Computed values

Compound & Symmetry & Method & Partial DOS of Co 3d states at EF per eV and Co atom & Partial DOS of As 4s states at EF per eV and As atom & Partial DOS of As 4p states at EF per eV and As atom \\
\hline
As1 Co2 & P-62m & r²SCAN & 0.35 & 0.018 & 0.094 \\